Ba3SiS5 (I4/mcm) by r²SCAN+rVV10 shifted to the HSE06 gap → no(589 nm) 2.29, n (E ∥ c, λ = 589 nm) 2.30
Pb2(OH)2BrCl (Cm) by r²SCAN shifted to the HSE06 gap → index of refraction at 589 nm for light polarized perpendicular to the ab-plane 2.08, nb(589 nm) 2.18, refractive index na at 589 nm 2.31
Li2Mn3SbO8 (#12) by r²SCAN+U shifted to the HSE06 gap → refractive index at 589 nm at 6° to the c axis 2.05, nb(589 nm) 2.09, refractive index n for 589 nm light polarised nearly normal to the b–c plane 2.28
C24H18Cu2I2N4O3 (#5) by r²SCAN+rVV10 shifted to the HSE06 gap → nb(589 nm) 1.90, real part of the refractive index at 589 nm with the electric field 38° off the a axis 2.06, refractive index at 589 nm at 29° to the c axis 2.34
Mn2P3O10 (#11) by r²SCAN+U shifted to the HSE06 gap → nb(589 nm) 1.25, refractive index at 589 nm at 19° to the c axis 1.68, real part of the refractive index at 589 nm with the electric field 29° off the a axis 2.00
Tl2InPuBr8 (thallium indium plutonium bromide) (#10) by r²SCAN+rVV10 shifted to the HSE06 gap → real part of the refractive index at 589 nm with the electric field 39° off the a axis 1.90, nb(589 nm) 1.97, refractive index at 589 nm at 39° to the c axis 2.05
BiRuSe (bismuth ruthenium selenide) (#14) by r²SCAN shifted to the HSE06 gap → refractive index (589 nm, nearly ⊥ ab plane) 4.82, nb(589 nm) 4.74, real part of the refractive index at 589 nm with the electric field 9° off the a axis 5.58
LiYPaSe4 (lithium yttrium protactinium selenide) (#74) by r²SCAN+rVV10 shifted to the HSE06 gap → refractive index na at 589 nm 2.46, nb(589 nm) 2.49, n (E ∥ c, λ = 589 nm) 2.48